Task: estimate the DFT-r2SCAN result for an In atom (bonded to 5 O; 2.48 Å from the defect) at interstitial H (charge +1; as a hydroxyl; nearest metals In at 2.5 Å, In at 2.7 Å, In at 2.7 Å, Ga at 2.7 Å and Ga at 2.8 Å) in amorphous InGaZnO₄ (remark: such values missed their lab check, which had only other elements; a learned potential made the glass).
Answer: quadrupole coupling constant C_Q of ¹¹⁵In -287 MHz and η_Q 0.84

Task: estimate the HSE06 on r2SCAN geometries result for an In atom (bonded to 6 O at 2.11 to 2.21 Å) in amorphous In-Ga-Zn oxide (In:Ga:Zn = 2:1:1) (defect-free, quenched sample 5) (remark: such values missed their lab check, which had only other elements; a learned potential made the glass).
Answer: quadrupole coupling constant C_Q of ¹¹⁵In 120 MHz

Q: What does DFT-r2SCAN give for an In atom (bonded to 5 O; 3.96 Å from the defect) at an O vacancy holding one H (charge -1; as H on metal; the missing O was bonded to 2 In, 1 Ga and 1 Zn; nearest metals Ga at 1.8 Å, In at 1.9 Å, Zn at 2.6 Å, In at 3.0 Å and Ga at 3.6 Å) in amorphous In-Ga-Zn oxide (In:Ga:Zn = 1:3:2) (remark: such values missed their lab check, which had only other elements; a learned potential made the glass; it may ionize in a larger cell; metals trap two of the electrons, and in HSE06 such forms are almost never as stable as charge +1)?
A: The quadrupole coupling constant C_Q of ¹¹⁵In is -246 MHz and the η_Q is 0.76.

Task: estimate the r2SCAN with semicore states result for an In atom (bonded to 6 O at 2.08 to 2.46 Å) in amorphous InGaZnO_x (In/Ga/Zn molar ratio 10/1/1) (defect-free, quenched sample 3) (remark: such values missed their lab check, which had only other elements; a learned potential made the glass).
Answer: quadrupole coupling constant C_Q of ¹¹⁵In -304 MHz

Task: estimate the LAK on r2SCAN geometries result for an In atom (bonded to 6 O; 3.34 Å from the defect) at interstitial H (charge -1; as H on metal; nearest metals In at 1.8 Å, In at 1.9 Å, Zn at 3.1 Å, In at 3.3 Å and Ga at 3.3 Å) in amorphous In-Ga-Zn oxide (In:Ga:Zn = 4:1:1) (remark: such values missed their lab check, which had only other elements; a learned potential made the glass; usually not the lowest form at this charge; the sign means little, as η is near 1).
Answer: quadrupole coupling constant C_Q of ¹¹⁵In 286 MHz

Q: What does LAK on r2SCAN geometries give for an In atom (bonded to 6 O at 2.13 to 2.27 Å) in amorphous InGaZnO_x (In/Ga/Zn molar ratio 3/1/2) (defect-free, quenched sample 2) (remark: such values missed their lab check, which had only other elements; a learned potential made the glass)?
A: The quadrupole coupling constant C_Q of ¹¹⁵In is -139 MHz.

Q: What does DFT-r2SCAN give for an In atom (neighbours O at 2.10, 2.18, 2.22 and 2.32 Å; H at 1.78 Å; nearest metal In at 3.27 Å; 1.77 Å from the defect) at an O vacancy holding one H (charge +1; as H on metal; the missing O was bonded to 4 In; nearest metals In at 1.8 Å, In at 2.6 Å, In at 2.6 Å, In at 3.6 Å and In at 3.6 Å) in amorphous In₂O₃ (remark: such values missed their lab check, which had only other elements; a learned potential made the glass; includes a lasting rearrangement of the glass)?
A: The quadrupole coupling constant C_Q of ¹¹⁵In is -317 MHz and the η_Q is 0.22.

Task: estimate the LAK on r2SCAN geometries result for an In atom (bonded to 6 O at 2.08 to 2.21 Å) in amorphous InGaZnO_x (In/Ga/Zn molar ratio 2/2/1) (defect-free, quenched sample 1) (remark: such values missed their lab check, which had only other elements; a learned potential made the glass).
Answer: quadrupole coupling constant C_Q of ¹¹⁵In 66 MHz